Calculated properties

hybrid DFT (HSE06) gives PbMgSc4S8 in F-43m, No. 216 a V/N of 23.2 Å³/atom. DFT (r2SCAN) gives BaLa2MnSeS4 in I4/mcm, No. 140 a V/N of 25.3 Å³/atom. DFT (r2SCAN) predicts that Ho2NiB10 in Pbam, No. 55 has a V/N of 9.7 Å³/atom. DFT (r2SCAN) predicts that Ti2GeO6 in Pbcn, No. 60 has a V/N of 9.8 Å³/atom.